Calculated properties

| Formula | Space group | Case | Functional | Superconducting transition temperature from anisotropic Eliashberg theory in r2SCAN, including any correction for spin-orbit coupling [K] |
|---|---|---|---|---|
| Mg<sub>3</sub>B<sub>5</sub>C | R32, No. 155 | - | anisotropic Eliashberg theory in r²SCAN | 0.0 |
| Pd<sub>3</sub>B<sub>2</sub> | R-3c, No. 167 | spin-orbit: if heavy | anisotropic Eliashberg theory in r²SCAN | 0.0 |
| Mo19Si5 | Pmmm | spin-orbit: if heavy | anisotropic Eliashberg theory in r²SCAN | 2.2 |
| Y<sub>2</sub>Tc<sub>3</sub>Si | P6<sub>3</sub>/mmc, No. 194 | spin-orbit: if heavy | anisotropic Eliashberg theory in r²SCAN | 1.6 |
| Ba4Al4Ge3Si | P63/mmc | - | anisotropic Eliashberg theory in r²SCAN | 5.8 |
| Sc<sub>3</sub>O<sub>2</sub>S<sub>2</sub> | P-6m2, No. 187 | - | anisotropic Eliashberg theory in r²SCAN | 0.8 |
| NbBe<sub>2</sub>C<sub>2</sub> | P6<sub>3</sub>/mmc, No. 194 | spin-orbit: if heavy | anisotropic Eliashberg theory in r²SCAN | 27.8 |
| ZrNbC<sub>2</sub> | R-3m, No. 166 | spin-orbit: if heavy | anisotropic Eliashberg theory in r²SCAN | 6.9 |
| NbSi<sub>2</sub>P<sub>4</sub> | R3m, No. 160 | spin-orbit: if heavy | anisotropic Eliashberg theory in r²SCAN | 13.5 |
| Y<sub>6</sub>Al<sub>2</sub>N | Fm-3m, No. 225 | - | anisotropic Eliashberg theory in r²SCAN | 5.2 |
| TiVTc<sub>2</sub> | P4/mmm, No. 123 | - | anisotropic Eliashberg theory in r²SCAN | 0.3 |
| TiVC2 | Pmmn | spin-orbit: if heavy | anisotropic Eliashberg theory in r²SCAN | 13.7 |
| Ti<sub>3</sub>NbN<sub>4</sub> | Pm-3m, No. 221 | - | anisotropic Eliashberg theory in r²SCAN | 23.6 |
| B8 AlP | - | - | anisotropic Eliashberg theory in r²SCAN | 0.0 |
| CuBe | Pm-3m | spin-orbit: if heavy | anisotropic Eliashberg theory in r²SCAN | 0.0 |
| Li<sub>2</sub>MgB<sub>2</sub> | R-3m, No. 166 | spin-orbit: if heavy | anisotropic Eliashberg theory in r²SCAN | 35.1 |